First-principles data

Crystal  Symmetry  Theory  Remark  Result
Pb2SeTe  R-3m  DFT (PBE)  without LO-TO splitting  highest phonon wavenumber at q = 0 (without LO–TO splitting) 118 cm⁻¹
YInNi2O6  R3, rhombohedral  DFT (PBEsol)  -  highest spin moment of any atom 0.360 Bohr magnetons